Simulation summary

With AM05, we obtain for AlAsGaN (#25) a density of states within about 0.4 eV of the Fermi level of 0.156 states/eV per atom. Calculations on H-phase CSTi2(11-20) (7.9 Å thick) with DFT-LDA (remark: doubtful: it includes the strain energy of another functional's geometry) yield a surface energy of 2.78 J/m². Calculations on copper replacing cobalt in cobalt triphosphide (CoP3) (#204) (site fraction 1/8) with revPBE (remark: doubtful: it includes the strain energy of another functional's geometry) yield a substitution energy of 2.83 eV. Calculations on CHfOSr(11-20) (#160) (3.4 Å thick) with HSE06@PBE yield a calculated band gap of 1.25 eV. With GGA-PBEsol, we obtain for neutral nickel on the copper site in AlCuNi (#156) (relative to the pure elements, supercell of 27 atoms) a formation energy of -0.26 eV. With HSE06@PBE, we obtain for an ultrathin sheet of Hf3S5Se an ionization energy of 7.38 eV. Calculations on a neutral vacant molybdenum site (site 2 of 2) in Mo2SeTe7W2 (#156) (supercell size: 36 atoms) with vdW-DF-C09 yield a calculated gap between filled and empty levels of 0.000 eV. Calculations on neutral titanium on the tantalum site in Si2TaTi (#166) (relative to the pure elements, supercell of 28 atoms) with GGA-PBE yield a formation energy of -0.77 eV. With GGA-PBE, we obtain for a neutral carbon interstitial defect in rutile ruthenium dioxide (supercell size: 24 atoms, chemical potential limit: Ru-rich) (remark: doubtful: it includes the strain energy of another functional's geometry) a formation energy of 3.94 eV. With HSEsol, we obtain for a neutral C vacancy (6-fold site) in rhombohedral Al4C3 (R-3m) (under +1.5% of biaxial strain in the (0001) plane, 49-atom cell) a calculated gap between filled and empty levels of 0.811 eV, a net spin moment of the cell of 2 μB and a largest spin moment on one atom of 0.051 μB. Calculations on a neutral hydrogen interstitial defect in germanium nitride (Ge3N4) (#220) (supercell size: 28 atoms, chemical potential limit: Ge-rich) with PBEsol+D3(BJ) (remark: doubtful: it includes the strain energy of another functional's geometry) yield a formation energy of 0.84 eV. Calculations on MgCdZn4O6 (R3) with SevenNet-0 (machine-learned potential) yield a volume of 13.1 Å³ per atom.